DFT results

Crystal	Symmetry	Case	Theory	Remark	Result
CdTe (cadmium telluride)	F-43m, No. 216	pure shear stress on the (110) plane in the [1-10] direction	DFT-r2SCAN	past the first instability in r2SCAN; on a coarse k-mesh that may miss the band edges	band gap (at r2SCAN's highest stress) 0.00 eV
ZnO (zinc oxide)	P6_3mc, No. 186	wurtzite phase, (10-10) biaxial tension, equal in-plane strains, zero stress normal to the plane	DFT-r2SCAN	on a k-mesh that may miss the band edges	theoretical band gap (at 10% biaxial strain) 0.69 eV; theoretical band gap (at 12% biaxial strain) 0.57 eV